DFT results

amorphous In-Ga-Zn oxide (In:Ga:Zn = 2:2:1), O atom (bonded to 1 In and 2 Ga at 1.83 to 2.12 Å), defect-free, quenched sample 4; HSE06 on r2SCAN geometries (remark: such values missed their lab check; a learned potential made the glass); ¹⁷O QCC (C_Q): 5.05 MHz
aqueous equilibrium [VOCl(OH)(H2O)3]⁺ + Cl⁻ + H⁺ ⇌ [VOCl2(H2O)3]⁺ + H2O; ωB97M-V/SMD//B3LYP-D4 with no outer waters and a literature proton hydration energy (remark: not checked against measurements, and ωB97M-V/SMD's mean absolute error on binding constants is 8.1 log units); log K at 25 °C: -3.8; standard reaction Gibbs energy at 25 °C: 21.5 kJ/mol
gallium(III) nitride, Ba incorporated on the Ga sublattice, -1 charge state, 1 × 10²⁰ defects per cm³, excluding scattering by free carriers, isotropic average; PBEsol (partly with r2SCAN force constants) + T-matrix and Boltzmann transport (remark: the same calculation in r2SCAN missed its lab check on dopants that give free carriers; from a small supercell, whose images affect the defect strongly); LTC at 300 K with the defect modelled solely by its mass difference ΔM: 139 W/mK
single Ru atom on defective monolayer h-BN (free-standing, single N vacancy); HSE06+rVV10 on r2SCAN+rVV10 geometries (remark: the same calculation in r2SCAN+rVV10 missed its lab check); E_ads at the most favorable site, referenced to the isolated atom, positive for binding: 5.98 eV; ΔETS for atom permeation, referenced to the gas-phase atom: -1.92 eV; energy of the most strongly bound site measured from the adatom state on the pristine sheet: -5.17 eV; transition-state energy of through-layer migration, adatom on the pristine layer as reference: -1.12 eV
gadolinium-doped tetragonal Hf0.5Zr0.5O2 (space group P42/nmc) with Gd on 6.25% of its cation sites and compensating vacancies on 1.56% of its O sites, stress-free, Hf15Zr15Gd2O63 SQS supercell, one configuration; r2SCAN+rVV10 (remark: the tetragonal cell is distorted, and is tetragonal only on average; the cell is held, and may deform if free; the atoms moved further after the cell was relaxed, which leaves some stress); average Z*_Born(Gd): 4.04 e; average Z*_Born(Hf): 5.25 e; average Z*_Born(Zr): 5.39 e; average Z*_Born(O): -2.66 e
P substituting for Rh at the Σ5 (310)[001] symmetric tilt grain boundary in CsCl-type RhAl, one solute atom per 0.84 nm²; RPBE (remark: not checked against measurements); Rice-Wang strengthening energy per solute atom (positive = strengthening, negative = embrittling), solute in its most stable site on either fracture surface: -1.38 eV
low-density a-InGaZnO4 (ρ = 4.75 g/cm³), In atom (with a share of the trapped electrons; neighbours O at 2.13, 2.15 and 2.16 Å; nearest metal Zn at 2.51 Å; 2.85 Å from the defect) at interstitial H (charge -1; as a hydroxyl; nearest metals Ga at 2.4 Å, In at 2.5 Å, Zn at 2.7 Å, In at 2.9 Å and In at 3.0 Å); LAK on r2SCAN geometries (remark: such values missed their lab check, which had only other elements; a learned potential made the glass; metals trap two of the electrons, and in HSE06 such forms are almost never as stable as charge +1; the sign means little, as η is near 1); indium-115 quadrupolar coupling C_Q: 342 MHz; EFG tensor asymmetry: 0.90
tantalum diboride in P6/mmm, hexagonal, Cu incorporated on the Ta sublattice; r2SCAN (remark: not checked against measurements; the ideal crystal is unstable in this method); Cu impurity formation energy, referenced to bulk Cu and bulk Ta: 2.06 eV
the gas-phase dissociative ionization e⁻ + In(NH3) → In⁺ + NH3 + 2 e⁻; PBE0-D3(BJ)//ωB97X-D3(BJ) (remark: not checked against measurements); 0 K thermochemical threshold energy: 6.12 eV
the gas-phase reaction SiI3OH → SiI2O + HI; ωB97M-V//PBE0-D3(BJ) (remark: this method missed its lab check on main-group barriers; the saddle lies below the separated products); activation enthalpy at 298 K (one step): 229.3 kJ/mol
reactant complex of the gas-phase protolysis Pt(acac)2 + N2H4 → Pt(NH2NH)(acac) + Hacac, singlet; Hacac: acetylacetone (enol), acac: acetylacetonate; r2SCAN-D4//ωB97X-D3(BJ) (remark: not checked against measurements); ΔH(298 K) relative to separated reactants: -26.6 kJ/mol
anatase (TiO2)_8 containing 1 substitutional Si at Ti positions, epitaxial (101) film at -2% misfit strain, monoclinic Cm; DD-PBE0 on r2SCAN+rVV10 geometries (remark: not checked against measurements); calculated band gap: 3.32 eV
hydroxylated β-Ga2O3(010), with 5.8 terminal OH and 5.8 bridging OH per nm², band of the Ga-O stretch of OH bonded to Ga (the 3rd highest in wavenumber of 3 such; 2 modes per cell), 1.4 nm² cell; r2SCAN+rVV10 (remark: noisy force constants); Cartesian spring constant between the bonded atoms along the internuclear axis: 10.4 eV/Å²; contribution of the assigned motion to the band: 62 %
interstitial F in amorphous In-Ga-Zn-O with an In:Ga:Zn atomic ratio of 10:1:1, fluoride site in the -1 state, F bound to 3 In (2.14, 2.52, 2.54 Å), EF at the CB edge, vs. ½F2; HSE06 (remark: a learned potential made the glass; not checked against measurements; one site in one model); formation energy of the defect in the -1 charge state: -3.11 eV
a-HfO2 with a surface OH coverage of 6.7 per nm², (cyclopentadienyl)tris(dimethylamido)hafnium adsorbed on a full inhibitor layer of iodoethane (bound by EtI → C2H5* + I*; 1.7 per nm²), in-plane cell area 1.19 nm², pressure of the gas 10 Pa; transition-state theory on HSE06-D3(BJ)//r2SCAN+rVV10 (remark: not checked against measurements; one patch of a glass that a learned potential made; with estimated vibrations); log10 θ_mol,eq (fractional, non-reactive) at 250 °C: -4.9
a C dangling bond (backed by three C, a C on a Si site of the top layer) near the interface of SiO2 on the polar faces of 4H-SiC (model 4), 0.9 Å into the 4H-SiC from interface 1, the Si face, (0001), of 4H-SiC against SiO2, total charge 0, reaction: C-H + H′2 → C-H′ + HH′; r2SCAN (remark: one path at one site in one model; only H's modes are counted; the same calculation in HSE06 missed its lab check); ZPE correction to the forward barrier (H): -0.128 eV; zero-point correction to the forward migration or reaction barrier for ²H: -0.091 eV; ΔZPE‡_rev (H): -0.129 eV; zero-point shift of the backward barrier, ²H: -0.091 eV; reaction-energy shift from zero-point motion for ¹H: 0.000 eV; difference in zero-point energy between products and reactants, with deuterium: 0.000 eV
the gas-phase reaction YMe3 + NH3 → YMe2(NH2) + CH4; PBE0-D3(BJ); modulus of the imaginary harmonic frequency of the transition structure: 1303 cm⁻¹; breaking N-H bond length in the transition state: 1.312 Å; breaking Y-C bond length in the transition state: 2.485 Å; C-H distance of the forming bond at the TS: 1.476 Å; Y-N distance of the forming bond at the TS: 2.278 Å
gas-phase dissociative ionization e⁻ + AlMe(CF3) → AlMe + CF3⁺ + 2 e⁻; ωB97M-V//ωB97X-D3(BJ) (remark: not checked against measurements); 0 K thermochemical threshold energy: 10.72 eV
aqueous-phase reaction of HF, aided by H3O⁺, with the silicon nitride model compound Si(NHSiH3)2(OH)-NHSiH3 to break the Si–N bond, 1 M pre-complexed etchant, +3 explicit H2O, associative route; r2SCAN-D4/SMD//B3LYP-D4 (remark: this method missed its lab check; ωB97M-V's Si-N barriers are far below those from measured etch rates); effective activation Gibbs energy at 25 °C (maximum rise above the lowest preceding minimum, reactants included): 30.6 kJ/mol; log10(k_Eyring/s⁻¹) per bond at 25 °C with 1 mol/L pre-associated etchant: 7.4
alpha-Al2O3 in R-3c, interstitial F; DD-RSH-CAM (remark: a lower state may be missing; the carriers may be the host's own; a charge may not be stable; the host's gap may be too wide; this method missed its lab check); (+3/+2) CTL above the VBM: 1.69 eV; (+3/+2) CTL below the CBM: 8.29 eV
isolated neutral Mg–Nb atom pair, lowest electronic state found, relative to the separated-atom limit; scalar-relativistic CCSD(T) (remark: not checked against measurements); pair interaction energy at an interatomic distance of 1.5 Å: 13.99 eV; pair interaction energy at an interatomic distance of 1.6 Å: 9.874 eV; pair interaction energy at an interatomic distance of 1.8 Å: 4.792 eV; pair interaction energy at an interatomic distance of 2 Å: 2.095 eV; pair interaction energy at an interatomic distance of 2.2 Å: 0.716 eV; pair interaction energy at an interatomic distance of 2.4 Å: 0.019 eV
gaseous SnH2F2, name: difluorodihydridotin; ωB97X-D3(BJ); net Hirshfeld charge on the Sn atom: 0.70 e; Hirshfeld partial charge on each hydrogen atom: -0.05 e; Hirshfeld partial charge on each fluorine atom: -0.30 e
pristine RuAl (110) facet, O atom (bonded to C, and to Ru of the surface; O-C 1.24 Å, O-surface Ru 2.17 Å; one of 3 alike) of intact adsorbed W(CO)6, areal coverage of 1.00 per square nanometer; r2SCAN ΔSCF on r2SCAN+rVV10 geometries (remark: its lab check passed, but had no case like this; at best metastable, as a reacted form is lower); BE(O 1s) relative to the Fermi edge with single-line experimental calibration: 530.90 eV
intermediate 1 in the scission of the Hf-O bond of HfO2 (cluster model Hf(OH)3-OHf(OH)3) by the HF2⁻ anion in an aqueous medium, 2 further explicit waters, etchant at 1 mol/L, a path on which the metal first binds the new group; at this point: with the bond whole and a new group other than water on the metal; B3LYP-D4/C-PCM; d(Hf–O) for the bond to the leaving group: 2.028 Å; internuclear separation R(Hf–F) of the new bond: 2.039 Å; ∠(new ligand–central atom–leaving group): 165 °